Calculated properties

Formula & System & Theory & Remark & Result \\
\hline
fluorinated monoclinic HfO2(001), with 7.6 bridging F per nm², then modified (added HF: 0.9 per nm²) & recoil ejection of H from the surface, H atom 0.04 Å below the topmost atom, with 1 H-O bond to the surface, 5.681 eV recoil along the outward surface normal, 1.06 nm² cell, 0 K, single trajectory & r2SCAN molecular dynamics & - & ΔPE at 1.79 fs 2.46 eV; ΔPE at 4.52 fs 4.56 eV; ΔPE at 9.25 fs 5.24 eV; ΔPE at 16.17 fs 5.42 eV \\
adsorbate-free Mo(110) & one impact of a neutral 25 eV H atom, 0° off-normal, 0 K slab, initial line of flight 0.87 Å from Mo in the top layer and 0.84 Å from Mo at z = 2.1 Å, depth z positive into the slab from the outermost host atom & r2SCAN molecular dynamics & one trajectory, not a mean; leaves out the loss to the electrons, which may be larger & ΔPE at 0.1 fs -0.73 eV; ΔPE at 1 fs -1.85 eV; ΔPE at 1.9 fs -2.41 eV; ΔPE at 2.8 fs 1.42 eV; ΔPE at 3.8 fs 4.86 eV; ΔPE at 4.7 fs -1.11 eV \\
F/Si(100) at a coverage of 13.5 atoms/nm² (starting from the clean p(2×2) buckled-dimer surface) & one impact of a neutral 50 eV Ar atom, tilted 55° from normal incidence, impact parameter 1.98 Å relative to F 1.0 Å above the top and 0.81 Å relative to F 0.9 Å above the top, 0 K, depth referenced to the highest host atom (negative above) & r2SCAN molecular dynamics & one trajectory, not a mean & ΔPE at 162.8 fs 25.51 eV; ΔPE at 538.4 fs 15.15 eV \\